{"compound": "α-alumina", "space_group": "R-3c", "system": "potassium incorporated on the aluminum sublattice", "method": "DFT-HSE06", "remark": "the host's gap may be too narrow", "E(-/2-) - E_VBM [eV]": 2.15, "E_CBM - E(-/2-) [eV]": 5.96}